Calculated properties

Q: What does hybrid DFT (HSE06) give for hexagonal Rb6TcP4 (No. 186)?
A: The largest unsigned sphere-projected magnetic moment among technetium sites is 0.35 μ_B.

Q: What does hybrid DFT (HSE06) give for NaLiUCl6 (P-31c)?
A: The largest unsigned sphere-projected magnetic moment among uranium sites is 1.88 μ_B.

Q: What does hybrid DFT (HSE06) give for rhombohedral AcFe3(BO3)4 (No. 155)?
A: The largest unsigned sphere-projected magnetic moment among iron sites is 4.06 μ_B.

Q: What does hybrid DFT (HSE06) give for rhombohedral Al2VO(BO3)2 (No. 155)?
A: The largest unsigned sphere-projected magnetic moment among vanadium sites is 2.33 μ_B.

Q: What does hybrid DFT (HSE06) give for RbMgTiF6 (Imma)?
A: The largest unsigned sphere-projected magnetic moment among titanium sites is 0.72 μ_B.

Task: estimate the hybrid DFT (HSE06) result for hexagonal NiAuSe2 (No. 194).
Answer: largest unsigned sphere-projected magnetic moment among nickel sites 1.14 μ_B

Q: What does hybrid DFT (HSE06) give for orthorhombic Tl2VBr5 (No. 63)?
A: The largest unsigned sphere-projected magnetic moment among vanadium sites is 1.84 μ_B.

Q: What does hybrid DFT (HSE06) give for Fe(TeO3)F (P21/c)?
A: The largest unsigned sphere-projected magnetic moment among iron sites is 4.03 μ_B and the largest unsigned sphere-projected magnetic moment among oxygen sites is 0.11 μ_B.

Q: What does hybrid DFT (HSE06) give for NaLiFe(PO4)F (Pnma)?
A: The largest unsigned sphere-projected magnetic moment among iron sites is 3.47 μ_B.

Q: What does hybrid DFT (HSE06) give for monoclinic LaMnPoO6 (No. 15)?
A: The largest unsigned sphere-projected magnetic moment among manganese sites is 3.33 μ_B.

Q: What does hybrid DFT (HSE06) give for monoclinic MgNiI4 (No. 10)?
A: The largest unsigned sphere-projected magnetic moment among nickel sites is 1.57 μ_B.

Q: What does hybrid DFT (HSE06) give for orthorhombic Fe3O2F4 (No. 65)?
A: The largest unsigned sphere-projected magnetic moment among iron sites is 4.07 μ_B and the largest unsigned sphere-projected magnetic moment among oxygen sites is 0.25 μ_B.

Task: estimate the hybrid DFT (HSE06) result for trigonal SrFeTeO6 (No. 163).
Answer: largest unsigned sphere-projected magnetic moment among iron sites 3.38 μ_B and largest unsigned sphere-projected magnetic moment among oxygen sites 0.11 μ_B

Task: estimate the hybrid DFT (HSE06) result for PdRhF6 (R-3).
Answer: largest unsigned sphere-projected magnetic moment among palladium sites 0.65 μ_B and largest unsigned sphere-projected magnetic moment among fluorine sites 0.10 μ_B

Q: What does hybrid DFT (HSE06) give for AgCuIrO4 (Imma)?
A: The largest unsigned sphere-projected magnetic moment among iridium sites is 0.83 μ_B, the largest unsigned sphere-projected magnetic moment among copper sites is 0.66 μ_B and the largest unsigned sphere-projected magnetic moment among oxygen sites is 0.17 μ_B.

Task: estimate the hybrid DFT (HSE06) result for KSrVCl6 (P-31c).
Answer: largest unsigned sphere-projected magnetic moment among vanadium sites 1.76 μ_B